Simulation summary

formula & symmetry & system & functional & remark & result \\
\hline
spinel Na2WO4 & - & - & G0W0 from r2SCAN & - & lowest direct QP gap from one-shot GW starting from r2SCAN 7.87 eV; Eg,dir − Eg (G0W0 on r2SCAN) 0.00 eV \\
CaCdPb & #189 & - & r2SCAN, for the best-conducting or the mean polarisation & above a zero of ε1 at 0.34 eV that is too damped to count & lowest plasmon energy (best-conducting or mean polarization) 10.63 eV \\
AgGa(SeO3)2 & #164 & - & HSE & - & calculated Eg 4.1 eV \\
NiPd2Te6 & #164 & - & r2SCAN+rVV10 & - & heat of formation -0.3 eV per atom \\
Ca4SbBr5 & C2/m & - & r2SCAN+rVV10 & - & ρ 3.48 g/cm^3; E_hull (compound itself excluded from the hull) 15 meV atom⁻¹; atomisation energy per atom 3.94 eV per atom \\
LuZnSi & P-6m2 & - & r²SCAN & - & electrical resistivity of a square nanowire 8 nm wide at 300 K (r2SCAN) 30.4 uOhm cm \\
Ac2Zr3O9 & #51 & - & PBE0 & - & volume 15 Å³ per atom \\
Li2LuON & #156 & temperature: 300 & r²SCAN & - & highest principal lattice thermal conductivity (LTC) at 300 K from an r2SCAN phonon BTE calculation 10.25 W/(m·K); average lattice thermal conductivity κL at 300 K without isotope scattering (Boltzmann transport equation, r2SCAN) 8.76 W/(m·K); τ_4ph⁻¹/τ_tot⁻¹ for heat-carrying modes (r2SCAN-BTE, T = 300 K) 6 %; Λ at κ_cum/κL = 0.5 (r2SCAN phonon BTE, 300 K) 43.9 nm \\
trigonal kalsilite (KAlSiO4) & - & - & HSE & - & calculated Eg 6.3 eV \\
NaLiTe & #186 & - & HSE & - & calculated Eg 3.0 eV \\
ThBC2P & C2 & - & r²SCAN & - & heat of formation -0.6 eV per atom \\
Na2LiSbSe3 & #198 & - & r2SCAN+rVV10 & - & ρ 3.97 g/cm^3; E_hull (compound itself excluded from the hull) 42 meV atom⁻¹; atomisation energy per atom 3.08 eV per atom \\